First-principles data

| Crystal | Case | Method | Remark | s-projected atomic spin population (PAW sphere) [electrons] | p-projected spin density integrated over the atomic PAW sphere [electrons] |
|---|---|---|---|---|---|
| amorphous InGaZnO₄ with a low mass density of 5.53 g cm⁻³ | O atom (neighbours Ga at 1.92 Å (which has 4 O), Zn at 1.98 Å (4 O), In at 2.27 Å (4 O), In at 2.33 Å (6 O); 3.16 Å from the defect) at an O vacancy (charge +1; the missing O was bonded to 1 In, 1 Ga and 1 Zn; nearest metals In at 2.3 Å, Zn at 2.3 Å, Ga at 2.6 Å, Zn at 3.2 Å and Zn at 3.4 Å) | HSE06 on r²SCAN geometries | a learned potential made the glass; it may ionize in a larger cell | 0.009 | 0.038 |